{"compound": "4-layer stack of InSe in AbbA CaaC AbbA BaaB stacking", "system": "site letters run upward through the stack, cations lowercase and anions uppercase", "method": "rev-vdW-DF2", "remark": "not checked against measurements", "vdW gap d_vdW between layers 1 and 2 from the bottom (atomic plane to atomic plane) [Å]": 3.009, "vdW gap d_vdW between layers 2 and 3 from the bottom (atomic plane to atomic plane) [Å]": 3.003, "vdW gap d_vdW between layers 3 and 4 from the bottom (atomic plane to atomic plane) [Å]": 3.078}